MACE-MPA-0 (machine-learned potential) run on NbZrC₂ (space group R-3m) finished: formation energy from the elements = -0.7 eV atom⁻¹
PBE run on CrAgSSe (space group R3m), at 1.5 GPa finished: cell length a = 3.619 angstrom, unit-cell edge length c = 20.67 angstrom, density = 5.758 g/cm^3, mean nearest-neighbour (NN) spacing = 2.440 angstrom, shortest Se nearest-neighbour distance = 2.549 angstrom, maximum distance from Se to its first-shell neighbors = 2.782 angstrom
HSE03 run on Y₂GeSiO₇ (space group Cm) finished: computed energy gap = 5.9 eV
PBEsol run on In₂PSb (space group P3m1), -2.4% biaxial strain in the (10-10) plane finished: unit-cell edge length c = 7.027 angstrom, density = 5.522 g/cm^3, mean nearest-neighbour (NN) spacing = 2.588 angstrom, shortest In nearest-neighbour distance = 2.519 angstrom, maximum distance from In to its first-shell neighbors = 2.773 angstrom, strain along the (10-10) plane normal = 2.072 %